First-principles data

| formula | case | method | remark | quadrupole coupling C_Q of ¹⁷O [MHz] |
|---|---|---|---|---|
| low-density a-InGaZnO4 model with ρ = 5.53 g·cm⁻³ | O atom (bonded to 1 In, 1 Ga and 1 Zn; 3.08 Å from the defect) at interstitial H (charge +1; as a hydroxyl; nearest metals Ga at 2.4 Å, In at 2.7 Å, Ga at 2.8 Å, Zn at 2.9 Å and Ga at 2.9 Å) | HSE06 on r2SCAN geometries | such values missed their lab check; a learned potential made the glass | 5.33 |